First-principles data

Q: What does PET-OMat-S (machine-learned potential) give for Al5N2Sb3 (Imm2)?
A: The bulk modulus B is 73 GPa.

Task: estimate the PBEsol result for Ag3NbS3Se (R3m).
Answer: bulk modulus B 29 GPa

Q: What does MACE-MPA-0 (machine-learned potential) give for the Ti-Ga-Hg compound Ti4Ga3Hg (I4/mmm)?
A: The bulk modulus B is 126 GPa.

Task: estimate the MACE-MPA-0 (machine-learned potential) result for the Y-Rh-Zn compound Y3RhZn2 (P4/mmm).
Answer: bulk modulus B 69 GPa

Q: What does optB88-vdW give for TaS2H (R3m)?
A: The bulk modulus B is 61 GPa.

Task: estimate the SevenNet-0 (machine-learned potential) result for TaRhPtPd (I-4m2).
Answer: bulk modulus B 234 GPa

Q: What does PBEsol give for the Nb-Ta compound Nb2Ta (C2/m) (remark: doubtful: it relaxed to a cell whose proportions differ from the given one's by over 8%)?
A: The bulk modulus B is 191 GPa.

Q: What does PBEsol give for CaLaAgS3 (P21/m)?
A: The bulk modulus B is 59 GPa.

Task: estimate the MACE-MPA-0 (machine-learned potential) result for MgCdHg2S4 (Pm).
Answer: bulk modulus B 50 GPa

Q: What does PBEsol give for BeCdSSe (Pmm2)?
A: The bulk modulus B is 70 GPa.

Q: What does PBEsol give for KSbS2 (P-3m1)?
A: The bulk modulus B is 43 GPa.

Q: What does PET-OMAD-S (machine-learned potential) give for rubidium potassium beryllium arsenide (Rb2K2BeAs2) (R-3m)?
A: The bulk modulus B is 15 GPa.

Q: What does SevenNet-0 (machine-learned potential) give for hafnium tantalum niobium carbide (HfTaNbC3) (Imm2)?
A: The bulk modulus B is 295 GPa.

Q: What does PET-OMat-S (machine-learned potential) give for the Ni-Cu-Sn compound NiCu2Sn2 (P-6m2)?
A: The bulk modulus B is 105 GPa.

Task: estimate the MACE-MPA-0 (machine-learned potential) result for the Ag-Cu-Ga compound AgCuGa4 (P4/mmm).
Answer: bulk modulus B 61 GPa

Task: estimate the PBEsol result for zirconium hafnium carbide (ZrHf2C2) (Immm).
Answer: bulk modulus B 179 GPa

Task: estimate the HSE06 result for ZnGaAsO (Pca21).
Answer: bulk modulus B 89 GPa

Q: What does SevenNet-l3i5+D3(BJ) (machine-learned potential) give for aluminum niobium oxide (AlNbO4) (P2/c)?
A: The bulk modulus B is 199 GPa.

Task: estimate the HSE06 result for Gd2AsO2 (I4/mmm).
Answer: bulk modulus B 78 GPa

Q: What does PBEsol give for gold copper gallium selenide (AuCuGa2Se4) (I-4)?
A: The bulk modulus B is 69 GPa.

Q: What does PBEsol give for niobium germanide (Nb7Ge) (Pm-3)?
A: The bulk modulus B is 184 GPa.

Q: What does LDA give for indium tin telluride (InSnTe3) (P-31m)?
A: The bulk modulus B is 26 GPa.

Task: estimate the PET-MAD-S 1.6 (machine-learned potential) result for Na3Li3TePo2 (Imm2).
Answer: bulk modulus B 21 GPa

Task: estimate the HISS result for Rb3YCl6 (R-3).
Answer: bulk modulus B 14 GPa

Q: What does PBEsol give for Be2SiCN4 (I212121)?
A: The bulk modulus B is 261 GPa.

Q: What does PBEsol give for the Ti-Ni-Cu compound TiNiCu2 (P4/nmm)?
A: The bulk modulus B is 170 GPa.

Q: What does PBEsol give for scandium manganese ruthenium silicide (Sc2MnRu3Si4) (C222) (remark: doubtful: it relaxed to a cell whose proportions differ from the given one's by over 8%)?
A: The bulk modulus B is 166 GPa.

Task: estimate the PET-OMAD-S (machine-learned potential) result for the Y-Ir-Zn compound YIrZn (Cmcm).
Answer: bulk modulus B 120 GPa

Q: What does PET-OMat-S (machine-learned potential) give for strontium europium gold phosphide (SrEuAu2P2) (Imm2)?
A: The bulk modulus B is 67 GPa.

Task: estimate the PBEsol result for MgAg2SiS4 (I-4).
Answer: bulk modulus B 67 GPa

Task: estimate the Stillinger-Weber (force field) result for CdZn2SSe2 (Cm).
Answer: bulk modulus B 70 GPa

Q: What does PBEsol give for Al3As2Sb (P3m1)?
A: The bulk modulus B is 64 GPa.